Simulation summary

formula & symmetry & functional & calculated absorption threshold measured from the band-gap energy [eV] & direct absorption onset at α = 10 μm⁻¹ [eV] & absorption coefficient at 589 nm from direct transitions [per μm] & photovoltaic efficiency limit of a 0.5 μm film from direct optical transitions [%] \\
\hline
tetragonal Ca$_2$H$_2$Te & I4/mmm & r²SCAN shifted to the HSE06 gap & 0.83 & 3.28 & 0.00 & 6.0 \\